{"formula": "product complex of the gas-phase ligand exchange Ni(acac)2 + AlH(CH3)2 → NiH(acac) + Al(acac)(CH3)2", "case": "triplet; acac: acetylacetonate", "xc": "ωB97X-D3(BJ)", "Ni-O distance (bond that the reaction breaks) [Å]": 2.04, "Ni-O Mayer bond order (bond that the reaction breaks)": 0.55, "Al-H distance (bond that the reaction breaks) [Å]": 3.57, "Al-H Mayer bond order (bond that the reaction breaks)": 0.00, "Ni-H distance (bond that the reaction forms) [Å]": 1.56, "Ni-H Mayer bond order (bond that the reaction forms)": 0.90}